Calculated properties

- TaW6 (C2/m): LDA density of states within about 0.2 eV of the Fermi level 0.380 states/eV per atom